Simulation summary

r²SCAN+SOC run on hexagonal FeGe (P6/mmm) finished: magnetocrystalline anisotropy constant = -0.72 MJ/m³, magnetic anisotropy ΔE = -0.13 meV per magnetic atom
r²SCAN+SOC run on Mn3Ge (Pm-3n) finished: magnetocrystalline anisotropy constant = -0.95 MJ/m³, magnetic anisotropy ΔE = -0.11 meV per magnetic atom [measured: Mn3Ge (D0_22, I4/mmm): magnetic anisotropy constant = 0.91 MJ/m³ (298 K)]
r²SCAN+SOC run on ZrCrP (Pnma) finished: magnetocrystalline anisotropy constant = 0.049 MJ/m³, magnetic anisotropy ΔE = 0.014 meV per magnetic atom
r²SCAN+SOC run on Ni5Pt2Cu2 (C2/m) finished: magnetocrystalline anisotropy constant = 0.66 MJ/m³, magnetic anisotropy ΔE = 0.089 meV per magnetic atom, magnetocrystalline anisotropy field μ₀H_A = 3.5 T, dimensionless magnetic hardness (κ) = 1.94, upper limit of the energy product = 44 kJ/m³
r²SCAN+SOC run on AgCr2S4 (P2/m) finished: magnetocrystalline anisotropy constant = 0.085 MJ/m³, magnetic anisotropy ΔE = 0.034 meV per magnetic atom, magnetocrystalline anisotropy field μ₀H_A = 0.46 T, dimensionless magnetic hardness (κ) = 0.71, upper limit of the energy product = 42 kJ/m³
r²SCAN+SOC run on Ti5Co4Ag (P4/mmm) finished: magnetocrystalline anisotropy constant = 0.0086 MJ/m³, magnetic anisotropy ΔE = 0.0019 meV per magnetic atom
r²SCAN+SOC run on manganese phosphorus trisulfide (C2/m) finished: magnetocrystalline anisotropy constant = 0.0032 MJ/m³, magnetic anisotropy ΔE = 0.0020 meV per magnetic atom
r²SCAN+SOC run on olivine iron phosphate (Pnma) finished: magnetocrystalline anisotropy constant = 0.061 MJ/m³, magnetic anisotropy ΔE = 0.026 meV per magnetic atom
r²SCAN+SOC run on chromium nitride (I4_1md) finished: magnetocrystalline anisotropy constant = 0.0030 MJ/m³, magnetic anisotropy ΔE = 0.0003 meV per magnetic atom
r²SCAN+SOC run on Co3Sn2 (R-3m) finished: magnetocrystalline anisotropy constant = -0.40 MJ/m³, magnetic anisotropy ΔE = -0.065 meV per magnetic atom
r²SCAN+SOC run on CsAlVF6 (Imma) finished: magnetocrystalline anisotropy constant = 0.028 MJ/m³, magnetic anisotropy ΔE = 0.023 meV per magnetic atom
r²SCAN+SOC run on VCr3 (P4/mmm) finished: magnetocrystalline anisotropy constant = 0.10 MJ/m³, magnetic anisotropy ΔE = 0.0080 meV per magnetic atom
r²SCAN+SOC run on Fe4Co3 (R-3m) finished: magnetocrystalline anisotropy constant = -0.012 MJ/m³, magnetic anisotropy ΔE = -0.0008 meV per magnetic atom
r²SCAN+SOC run on Ba3Cr2H12 (P-3m1) finished: magnetocrystalline anisotropy constant = -0.028 MJ/m³, magnetic anisotropy ΔE = -0.021 meV per magnetic atom
r²SCAN+SOC run on CaCo3Ga2 (P6/mmm) finished: magnetocrystalline anisotropy constant = 0.30 MJ/m³, magnetic anisotropy ΔE = 0.057 meV per magnetic atom
r²SCAN+SOC run on Ti2VAl (Cmcm) finished: magnetocrystalline anisotropy constant = 0.025 MJ/m³, magnetic anisotropy ΔE = 0.0098 meV per magnetic atom, magnetocrystalline anisotropy field μ₀H_A = 0.18 T, dimensionless magnetic hardness (κ) = 0.52, upper limit of the energy product = 23 kJ/m³
r²SCAN+SOC run on CaMgMnO4F (C2/c) finished: magnetocrystalline anisotropy constant = 0.0028 MJ/m³, magnetic anisotropy ΔE = 0.0017 meV per magnetic atom
r²SCAN+SOC run on Mn2Rh3Pt3 (Pmmm) finished: magnetocrystalline anisotropy constant = 0.61 MJ/m³, magnetic anisotropy ΔE = 0.22 meV per magnetic atom
r²SCAN+SOC run on TiV4Al (Cmmm) finished: magnetocrystalline anisotropy constant = 0.033 MJ/m³, magnetic anisotropy ΔE = 0.0046 meV per magnetic atom
r²SCAN+SOC run on C6H8MnO4S2 (P21212) finished: magnetocrystalline anisotropy constant = 0.0038 MJ/m³, magnetic anisotropy ΔE = 0.0049 meV per magnetic atom
r²SCAN+SOC run on Ni5Ge (C2/m) finished: magnetocrystalline anisotropy constant = 0.49 MJ/m³, magnetic anisotropy ΔE = 0.040 meV per magnetic atom, magnetocrystalline anisotropy field μ₀H_A = 3.7 T
r²SCAN+SOC run on MnNi3 (R-3m) finished: magnetocrystalline anisotropy constant = 0.46 MJ/m³, magnetocrystalline anisotropy field μ₀H_A = 0.78 T [measured: MnNi3 (L1_2, Pm-3m): magnetic anisotropy constant = 0.03 MJ/m³]
r²SCAN+SOC run on Mn3Ni (P63/mmc) finished: magnetocrystalline anisotropy constant = 0.60 MJ/m³, magnetic anisotropy ΔE = 0.064 meV per magnetic atom, magnetocrystalline anisotropy field μ₀H_A = 1.9 T, dimensionless magnetic hardness (κ) = 1.09, upper limit of the energy product = 126 kJ/m³
r²SCAN+SOC run on V4CrGa (C2/m) finished: magnetocrystalline anisotropy constant = 0.12 MJ/m³, magnetic anisotropy ΔE = 0.013 meV per magnetic atom
r²SCAN+SOC run on Fe3CoP2 (Pmc2_1) finished: magnetocrystalline anisotropy constant = 1.04 MJ/m³, magnetic anisotropy ΔE = 0.14 meV per magnetic atom, magnetocrystalline anisotropy field μ₀H_A = 2.9 T, dimensionless magnetic hardness (κ) = 1.27, upper limit of the energy product = 162 kJ/m³
r²SCAN+SOC run on Hf3MnPt12 (P4/mmm) finished: magnetocrystalline anisotropy constant = -0.24 MJ/m³, magnetic anisotropy ΔE = -0.38 meV per magnetic atom
r²SCAN+SOC run on SnVI4 (C2/m) finished: magnetocrystalline anisotropy constant = 0.050 MJ/m³, magnetic anisotropy ΔE = 0.069 meV per magnetic atom
r²SCAN+SOC run on Mn3FeRh2As3 (Amm2) finished: magnetocrystalline anisotropy constant = 1.22 MJ/m³, magnetic anisotropy ΔE = 0.25 meV per magnetic atom, magnetocrystalline anisotropy field μ₀H_A = 3.8 T, dimensionless magnetic hardness (κ) = 1.52, upper limit of the energy product = 132 kJ/m³
r²SCAN+SOC run on Fe14CoAl (Cmmm) finished: magnetocrystalline anisotropy constant = 0.44 MJ/m³, magnetic anisotropy ΔE = 0.034 meV per magnetic atom, magnetocrystalline anisotropy field μ₀H_A = 0.46 T, dimensionless magnetic hardness (κ) = 0.31, upper limit of the energy product = 703 kJ/m³
r²SCAN+SOC run on Fe3Pd2Pt (Cmmm) finished: magnetocrystalline anisotropy constant = 2.35 MJ/m³, magnetic anisotropy ΔE = 0.40 meV per magnetic atom, magnetocrystalline anisotropy field μ₀H_A = 3.9 T, dimensionless magnetic hardness (κ) = 1.15, upper limit of the energy product = 445 kJ/m³
r²SCAN+SOC run on Ti3VAl2 (Cmmm) finished: magnetocrystalline anisotropy constant = 0.0095 MJ/m³, magnetic anisotropy ΔE = 0.0056 meV per magnetic atom
r²SCAN+SOC run on TiCrCo (Imma) finished: magnetocrystalline anisotropy constant = 0.069 MJ/m³, magnetic anisotropy ΔE = 0.0084 meV per magnetic atom